Computed values

With PET-MAD-S 1.6 (machine-learned potential), we obtain for ordered In$_{0.5}$Al$_{0.5}$P$_{0.5}$As$_{0.5}$ (Pmm2) (-2% uniaxial strain along [100]) a volume per atom of 24.0 A^3/atom.
With PET-OMAD-S+D3(BJ) (machine-learned potential), we obtain for S (P3$_{2}$21) (+0.75% biaxial strain in the (0001) plane) a strain energy E$_{s}$ of 0.267 meV per atom and an avg. in-plane stress (+ = tension) of 0.278 GPa.
With GGA-PBE, we obtain for Ge$_{2}$BiSbTeSe$_{4}$ (Cm) (-3.6% biaxial strain in the (100) plane, other dimensions held) (remark: doubtful) a strain energy E$_{s}$ of 24.15 meV per atom.
With DFT-LDA, we obtain for SnTiPb$_{2}$O$_{6}$ (Pmm2) a calculated minimum direct band gap of 1.923 eV.
Calculations on ordered MoS$_{1.5}$Se$_{0.5}$ (P$\bar{3}$m1) (P-3m1 order with 5% unlike pairs) with DFT-LDA yield a total energy with respect to the P3m1-ordered phase of 1.255 meV per atom.
With optB88-vdW, we obtain for Re4STe7 (Cm) a D(E) averaged from about 0.4 eV below to about 0.4 eV above E$_{F}$ of 0.381 states/eV per atom.
With rVV10, we obtain for GeBi$_{3}$SbS$_{7}$ (P3m1) a length of lattice vector a of 4.032 Å, a c-axis length of 21.73 Å, a density ρ of 5.675 g/cc and a mean distance to the closest neighbouring atom of 2.777 Å.
Calculations on GaInS$_{3}$ (R3c) with SevenNet-l3i5+D3(BJ) (machine-learned potential) yield a ΔE$_{f}$ of -0.63 eV/atom.
Calculations on VGeSi (Fdd2) (+1.5% uniaxial strain along [100]) with r2SCAN meta-GGA yield a D(E) averaged from about 0.2 eV below to about 0.2 eV above E$_{F}$ of 0.561 states/eV per atom, a strain energy E$_{s}$ of 2.798 meV per atom and a uniaxial tensile stress (negative in compression) of 4.365 GPa.
Calculations on HfMn6Sn6 (P6/mmm) (-1.5% uniaxial strain along [0001]) with PET-OMat-S (machine-learned potential) yield a strain energy E$_{s}$ of 2.543 meV per atom and a uniaxial tensile stress (negative in compression) of -3.165 GPa.
Calculations on ordered AlP$_{0.5}$As$_{0.5}$ (P$\bar{4}$m2) (on the lattice of Ga2PAs) with PET-OMAD-S+D3(BJ) (machine-learned potential) yield a shear modulus (VRH average) of 37.82 GPa, an E$_{VRH}$ of 98.80 GPa, a second-order elastic constant C$_{11}$ of 145.2 GPa, a second-order elastic constant C$_{12}$ of 41.35 GPa, a second-order elastic constant C$_{13}$ of 68.51 GPa and a second-order elastic constant C$_{33}$ of 117.5 GPa.
Calculations on TiSiO4 (Cmmm) (+1% biaxial strain in the (001) plane, other dimensions held) with GGA-PBE yield a mean distance to the closest neighbouring atom of 1.850 Å, a shortest Ti–X distance (X in the first shell) of 1.929 Å and a first-shell Ti bond distance (max.) of 2.047 Å.
With PET-MAD-S 1.6 (machine-learned potential), we obtain for ordered AgAl$_{0.5}$In$_{0.5}$Te$_{2}$ (I$\bar{4}$) a lowest optical phonon frequency at Γ (imaginary shown as negative) of 30.99 cm-1.
Calculations on Ru7B3 (P63mc) (+2% biaxial strain in the (10-10) plane, other dimensions held) with GGA-PBEsol yield a D(E) averaged from about 0.4 eV below to about 0.4 eV above E$_{F}$ of 0.912 states/eV per atom, a strain energy E$_{s}$ of 18.93 meV per atom and an avg. in-plane stress (+ = tension) of 13.09 GPa.
With GGA-PBEsol, we obtain for Co$_{2}$MoTiSi$_{2}$ (Pmc2$_{1}$) a first-shell Mo bond distance (max.) of 2.854 Å.
With GGA-PBEsol, we obtain for CaSr$_{2}$O$_{3}$ (P$\bar{3}$m1) a volume per atom of 15.8 A^3/atom.